Q: What does HSE06 hybrid DFT give for the Al_Sn defect (site 1 of 3) in Sr2Cu3ZnSn4 (space group C222, no. 21) (1 in 12)?
A: The DOS within ~0.4 eV of EF is 0.299 states/eV per atom.

Q: What does HSE06 hybrid DFT give for the (110) surface of Sr3Zn2Sn4 (space group C2/m) (8.7 Å film)?
A: The E_vac − EF is 3.24 eV.

Q: What does DFT-LDA give for the (100) surface plane of Sc4GeO8 (space group C2/m, no. 12) (15.1 Å film)?
A: The calculated minimum direct band gap is 3.172 eV.

Task: estimate the r2SCAN meta-GGA result for the (100) surface plane of W2Cr (space group I4/mmm, no. 139) (7.6 Å film).
Answer: average nearest-neighbor distance ⟨dNN⟩ 2.603 angstrom, geometric slab thickness excluding atomic radii 6.269 angstrom and shortest interatomic distance d_min 2.517 angstrom

Q: What does optB88-vdW give for the Cu_Mn defect in YMnCrSi2 (space group I-4m2, no. 119) (1 in 5) (remark: doubtful: it includes the strain energy of another functional's geometry)?
A: The substitutional energy is 0.17 eV.

Q: What does rMS-RPBEl give for Hf2CN (space group I41/amd, no. 141)?
A: The DOS within ~0.2 eV of EF is 0.203 states/eV per atom.

Task: estimate the r2SCAN meta-GGA result for Ti5NbAl2C4 (space group P-3m1, no. 164).
Answer: enthalpy of formation -0.89 eV/atom

Task: estimate the r2SCAN meta-GGA result for Ca2AgAuPb4 (space group P-4m2, no. 115).
Answer: volume per atom 26.5 Å3/atom

Q: What does r2SCAN meta-GGA give for Ga substituting for Au in Nb3Au2 (space group I4/mmm) (1 in 10)?
A: The DOS within ~0.4 eV of EF is 0.575 states/eV per atom.

Q: What does r²SCAN+SOC give for half-Heusler ErAuSn (space group F-43m, no. 216)?
A: The DOS within ~0.2 eV of EF is 1.658 states/eV per atom, the maximum atom-resolved spin moment is 2.726 μB and the magnitude of the largest atomic orbital magnetic moment is 1.072 μB.

Task: estimate the HSE06 hybrid DFT result for ordered FrBr0.4I0.6 (space group C2/m, no. 12).
Answer: calculated minimum direct band gap 4.475 eV

Q: What does EAM (force field) give for Fe3Pt5Ni2 (space group P2/m)?
A: The volume per atom is 12.7 Å3/atom.

Task: estimate the HSE06 hybrid DFT result for the (010) surface plane of Sc4CN (space group C2/m, no. 12) (4.9 Å film) (remark: doubtful: it includes the strain energy of another functional's geometry).
Answer: surface energy γ 2.01 J m-2

Q: What does HSE06 hybrid DFT give for Sc3Zr3MnSb2 (space group P-62m, no. 189)?
A: The elastic modulus C13 is 50.00 GPa, the elastic modulus C33 is 108.3 GPa, the elastic modulus C44 is 59.24 GPa, the maximum atom-resolved spin moment is 3.806 μB and the Poisson's ratio (Hill) is 0.264.

Task: estimate the r2SCAN meta-GGA result for the V_Nb^0 defect in HfNbMo2N4 (space group P3m1, no. 156) (32-atom cell, from the pure elements).
Answer: formation energy E_f 1.56 eV

Q: What does vdW-DF2 give for the (110) surface of Mg2PtSn (space group P4/mmm) (6.6 Å film) (remark: doubtful)?
A: The DOS within ~0.2 eV of EF is 0.498 states/eV per atom.